Within PBEsol, the point defect Te_{I} (site 2 of 5) in Y6NiI10 (P-1) (5% Te) (remark: doubtful: the moment doesn't fit the electron count, so bands are partly filled on this k-mesh) is found to have a total spin moment per cell of 0.500 μB and a maximum atom-resolved spin moment of 0.019 μB.

Within AM05, the point defect Hf_{Mg} in wurtzite MgSe (1 in 24) (remark: doubtful: the moment doesn't fit the electron count, so bands are partly filled on this k-mesh) is found to have a total spin moment per cell of 1.745 μB and a maximum atom-resolved spin moment of 0.987 μB.

Within r²SCAN, Al substituting for Co (site 2 of 3) in La2Co3RuGe4 (C222) (1 in 9) (remark: doubtful) is found to have a total spin moment per cell of 4.39 μB.

The point defect H_{i}^{×} in zeta-V2O5 (C2/m) (42-atom cell) was studied in r2SCAN+D3(BJ)-ATM, where its total spin moment per cell equals 0.999 μB and its maximum atom-resolved spin moment equals 0.552 μB.

The point defect Mg_{Mn} in Rb2MnF5 (P4/mmm) (1 in 4) was studied in rMS-RPBEl (remark: doubtful: the moment doesn't fit the electron count, so bands are partly filled on this k-mesh), where its total spin moment per cell equals 3.387 μB and its maximum atom-resolved spin moment equals 3.640 μB.

Within r²SCAN, the point defect Sn_{Cl}^{×} in SnClI (Pnma) (24-atom cell) (remark: doubtful) is found to have a total spin moment per cell of 0.333 μB and a maximum atom-resolved spin moment of 0.092 μB.

The point defect V_{La}^{×} in BaLaMn2S5 (P4/mmm) (36-atom cell) was studied in HSEsol (remark: not the ground state), where its total spin moment per cell equals 33.27 μB and its maximum atom-resolved spin moment equals 4.088 μB.

The point defect V_{As}^{×} (site 3 of 4) in Ga2AlPAs2 (C2) (48-atom cell) was studied in r²SCAN, where its total spin moment per cell equals 1 μB and its maximum atom-resolved spin moment equals 0.182 μB.

The point defect B_{Ge} in Ca2GeO4 (Fddd) (1 in 4) was studied in r2SCAN+D3(BJ), where its total spin moment per cell equals 1 μB and its maximum atom-resolved spin moment equals 0.193 μB.

Within r²SCAN, the point defect Cl_{O} (site 1 of 3) in La2HfO5 (C2/c) (10% Cl) is found to have a total spin moment per cell of 1 μB and a maximum atom-resolved spin moment of 0.077 μB.

Within optB88-vdW, Se substituting for Al in Sr2AlNbO6 (Fm-3m) (1 in 4) (remark: doubtful) is found to have a total spin moment per cell of 0.261 μB and a maximum atom-resolved spin moment of 0.079 μB.

The point defect Fe_{Ni} (site 2 of 2) in kagome-staircase Ni3V2O8 (1 in 6) was studied in r2SCAN+rVV10, where its total spin moment per cell equals 14 μB and its maximum atom-resolved spin moment equals 3.556 μB.

Within SOGGA, the point defect N_{O} in LiFeC2O6 (R-3) (1 in 24) (remark: not the ground state) is found to have a total spin moment per cell of 19 μB and a maximum atom-resolved spin moment of 4.029 μB.

The point defect B_{Si} in wadsleyite (Mg2SiO4) (Imma) (1 in 4) was studied in r²SCAN, where its total spin moment per cell equals 1 μB and its maximum atom-resolved spin moment equals 0.484 μB.

The point defect Bi_{S} (site 3 of 3) in Cu2ZnSnS4 (Pmn2_1) (1 in 16) was studied in LDA (remark: doubtful), where its total spin moment per cell equals 0.000 μB and its maximum atom-resolved spin moment equals 0.000 μB.

The point defect V_{As}^{×} (site 6 of 8) in ordered In0.75Al0.25As (R3m) (48-atom cell) was studied in r²SCAN (remark: doubtful), where its total spin moment per cell equals 0.333 μB and its maximum atom-resolved spin moment equals 0.045 μB.

Within AM05, the point defect N_{O} (next to 2 Ta) in Ba2FeTaO6 (P4/mmm) (1 in 24) (remark: not the ground state; doubtful) is found to have a total spin moment per cell of 15.89 μB.

Cr substituting for Y in M-YTaO4 (C2/c) (1 in 4) was studied in r²SCAN, where its total spin moment per cell equals 3 μB and its maximum atom-resolved spin moment equals 2.859 μB.

Within r²SCAN, a neutral H vacancy (site 2 of 4) in AlH3 (Cmcm) (72-atom cell) is found to have a total spin moment per cell of 1 μB and a maximum atom-resolved spin moment of 0.034 μB.

Within LDA, the point defect Co_{Ga} in cubic GaN (1 in 16) is found to have a total spin moment per cell of 3.998 μB and a maximum atom-resolved spin moment of 2.560 μB.

Within WC, the point defect P_{Se}^{×} (site 4 of 4) in KTiPSe5 (P-1) (32-atom cell) is found to have a total spin moment per cell of 1 μB and a maximum atom-resolved spin moment of 0.520 μB.

The point defect Cu_{Fe} in WFePd6 (P4/mmm) (1 in 4) was studied in HSEsol, where its total spin moment per cell equals 14.01 μB and its maximum atom-resolved spin moment equals 3.910 μB.

Within r²SCAN, the point defect P_{O} in KScO2 (P6_3/mmc) (1 in 16) is found to have a total spin moment per cell of 1 μB and a maximum atom-resolved spin moment of 0.523 μB.

Within PBEsol, La substituting for Eu in CsEuF3 (Pm-3m) (1 in 8) is found to have a total spin moment per cell of 49.28 μB and a maximum atom-resolved spin moment of 6.755 μB.

Within r²SCAN, the point defect Nb_{Al} in RuAl2 (I4/mmm) (1 in 18) (remark: doubtful: the moment doesn't fit the electron count, so bands are partly filled on this k-mesh) is found to have a total spin moment per cell of 1.482 μB and a maximum atom-resolved spin moment of 0.402 μB.

Within PBEsol, the point defect Si_{P} in BaNi2P2O8 (R-3) (1 in 8) (remark: not the ground state; doubtful: the moment doesn't fit the electron count, so bands are partly filled on this k-mesh) is found to have a total spin moment per cell of 16.64 μB and a maximum atom-resolved spin moment of 1.603 μB.

The point defect Nb_{Si} in thortveitite-type In2Si2O7 (25% Nb) was studied in AM05 (remark: doubtful: the moment doesn't fit the electron count, so bands are partly filled on this k-mesh), where its total spin moment per cell equals 0.640 μB and its maximum atom-resolved spin moment equals 0.397 μB.

A neutral H interstitial in Ti3Co5 (Pbam) (32-atom cell) was studied in PBEsol (remark: doubtful: two programs disagree under PBEsol), where its total spin moment per cell equals 0.000 μB.

I substituting for Br in Cs2OsCl5Br (I4mm) (1 in 4) was studied in r2SCAN+D3(BJ)-ATM, where its total spin moment per cell equals 8 μB and its maximum atom-resolved spin moment equals 1.330 μB.

Within PBEsol+D3(BJ), the point defect Sb_{Te} (site 3 of 4) in Cd5ZnTe6 (R3) (1 in 12) (remark: doubtful) is found to have a total spin moment per cell of 0.425 μB and a maximum atom-resolved spin moment of 0.142 μB.

Within r2SCAN+rVV10, the point defect Ti_{Sc} in ordered Sc0.4In0.4Ga0.2N (Immm) (1 in 6) is found to have a total spin moment per cell of 0.958 μB and a maximum atom-resolved spin moment of 0.504 μB.

The point defect Sn_{Ga} in NiGaAlO4 (Imma) (1 in 4) was studied in PBEsol (remark: not the ground state; doubtful: the moment doesn't fit the electron count, so bands are partly filled on this k-mesh), where its total spin moment per cell equals 7.25 μB and its maximum atom-resolved spin moment equals 1.511 μB.